CsCl-type RuAl, Al-site Mo, sublattice concentration 1/16 / DFT-HSE06 / density of states N(E) averaged over approximately EF ± 0.4 eV: 0.523 states/eV per atom
MoPt3 [P4/mmm, tetragonal], Mo-site Re, sublattice concentration 1/9 / DFT-r2SCAN / density of states N(E) averaged over approximately EF ± 0.4 eV: 0.767 states/eV per atom
Ni6InSb [P-6m2], neutral In-on-Ni antisite (site 2 of 2), 24-atom cell / HSEsol / density of states N(E) averaged over approximately EF ± 0.4 eV: 0.408 states/eV per atom
TaWS2Se2 [P3m1, trigonal], neutral Se monovacancy (next to 3 Ta), 24 atoms per supercell / TM / density of states N(E) averaged over approximately EF ± 0.4 eV: 0.203 states/eV per atom